- Sc₄BSe₃ [R3̄m]: DFT (r2SCAN) density 4.61 g/cm³, energy above competing phases 140 meV/atom, cohesive energy 5.19 eV/atom, states at Fermi level 0.55 per eV per atom